DFT results

ZrO₂ (polar orthorhombic, No. 29) doped with Sc on 3.12% of cation sites and F on 1.56% of anion sites, stress-free, one quasi-random Zr31ScO63F cell, uniform polarization reversal through the tetragonal structure by DFT (PBEsol) (remark: the same calculation in r2SCAN+rVV10 missed its lab check; real films switch at far lower fields) → intrinsic coercive field from max. dE/dP along the path, forward switching 11.1 MV/cm, intrinsic coercive field from max. dE/dP along the path, backward switching 10.4 MV/cm
Ruddlesden-Popper phase Sr₄Zr₃O₁₀, stress-free, space group P21/c, the ideal Ruddlesden-Popper cell's axes a ≤ b, single domain at 0 K and fixed strain by DFT-LDA (remark: the Ruddlesden-Popper cell can't hold tilts that may lower it) → smallest principal static dielectric constant εs,min 20.7, second-largest principal static dielectric constant 27.9, maximum static dielectric eigenvalue ε_max 32.6
freestanding (1̄01)-oriented monoclinic HfO₂ (P21/c) thin film with a thickness of 6 cation layers, bare by one-shot HSE06 on r2SCAN+rVV10 orbitals and geometries (remark: not checked against measurements) → γ_surf (mean of both faces) 1.45 J/m², ΔE_tot w.r.t. the bulk P21/c phase 522.5 meV per cation
short-circuited Cr/BaTiO₃/Cr heterostructure (tetragonal P4mm film, all layers (001)-oriented), 17 cation planes thick, ending in TiO2, bcc Cr strained to fit the film, abrupt single-domain model, planes counted from the interface that the polarization points away from by r2SCAN+rVV10 (remark: not checked against measurements) → DOS at the Fermi level in cation layer 13 0.015 per eV per cation, DOS at the Fermi level in cation layer 14 0.00076 per eV per cation, DOS at the Fermi level in cation layer 15 0.083 per eV per cation, DOS at the Fermi level in cation layer 16 0.0090 per eV per cation, DOS at the Fermi level in cation layer 17 0.48 per eV per cation
gas-phase reaction BEt3 + HF → BEt2F + C2H6 by transition-state theory on ωB97M-V//PBE0-D3(BJ) (remark: not checked against measurements; the barrier from the reactants' complex may be much higher) → common logarithm of the pseudo-unimolecular rate constant in s⁻¹ at 200 °C with the co-reactant at 100 Pa -5.5, common logarithm of the pseudo-unimolecular rate constant in s⁻¹ at 300 °C with the co-reactant at 100 Pa -4.0, common logarithm of the pseudo-unimolecular rate constant in s⁻¹ at 400 °C with the co-reactant at 100 Pa -3.0
ethylene glycol adsorbed on bare Cu(111), coverage 1.14 per nm², intact by r2SCAN+rVV10 → adsorbate net charge from Bader analysis -0.02 e, change in work function on adsorption (ΔΦ) -0.61 eV
α-cristobalite SiO2(101) with 4.9 single silanols per nm², band of the symmetric C-H stretch of CH2 bonded to two C (one mode per cell) at the reacting site after the step O-H* + Ru(EtCp)(dmpd) → O-Ru(EtCp)* + Hdmpd (dmpd = 2,4-dimethylpentadienyl), 1.6 nm² cell by DFT (PBEsol) (remark: such values missed their lab check in r2SCAN+rVV10; the product may have lower forms) → ν̃_harm 2919 cm⁻¹
the reaction acac* + H2O* → Hacac* + OH* on Mo(321), Hacac: acetylacetone (enol), acac: acetylacetonate by RPBE//rev-vdW-DF2 (remark: not checked against measurements) → ΔrE for separately adsorbed species -0.65 eV
amorphous Si₂N₂O with NH₂, OH and NH surface densities of 1.7, 3.4 and 3.4 nm⁻², respectively, etch step (*NH)2(*O)Si(OH) + HCl(g) → (*NH)(*O)SiCl(OH) + *NH2 (HCl breaking the Si-N back bond), at the Si that starts bonded to O at 1.62, O at 1.66, N at 1.70 and N at 1.73 Å, whose 1.73 Å bond breaks, 1.18 nm² cell by rev-vdW-DF2//r2SCAN+rVV10 (remark: not checked against measurements; its edge-sharing tetrahedra may be unusually reactive; one patch of a glass that a learned potential made; one site of one small amorphous model; the surface is metastable, as it has a lower form) → energy of the product state with respect to the non-interacting reactants -0.50 eV
free-standing (101) slab of polar orthorhombic (Pca21) ZrO₂ with 8 cation layers, polar axis c, with 2 × (F⁻ added on the positive face and O replaced by F on the negative face) per 37 Å² cell by r2SCAN+rVV10 (remark: not checked against measurements) → mean bond length of F bound to 1 cation (at the polarization's positive face) 1.92 Å, mean Bader charge of F bound to 1 cation (at the polarization's positive face) -0.71 e, mean bond length of fluorine with 2 cation neighbours on the positively polarised face 2.20 Å, average Bader charge of 2-fold coordinated F on the positive polar surface -0.79 e, mean bond length of oxygen with 3 cation neighbours on the positively polarised face 2.14 Å, average Bader charge of 3-fold coordinated O on the positive polar surface -1.32 e
amorphous In-Ga-O with In:Ga = 1:2, Ga atom (bonded to 5 O; 3.99 Å from the defect) at an O vacancy holding one H (charge -1; as H on metal; the missing O was bonded to 4 In; nearest metals In at 2.0 Å, In at 2.1 Å, In at 2.2 Å, In at 2.8 Å and Ga at 3.3 Å) by r2SCAN meta-GGA (remark: such values missed their lab check; a learned potential made the glass; metals trap two of the electrons, and in HSE06 such forms are almost never as stable as charge +1) → gallium-71 quadrupolar coupling C_Q -14.6 MHz, quadrupolar asymmetry 0.23
the gas-phase dissociative electron attachment e⁻ + CCl2BrI → CClBrI + Cl⁻ by r2SCAN-D4//ωB97X-D3(BJ) (remark: not checked against measurements) → thermochemical threshold at 0 K -0.89 eV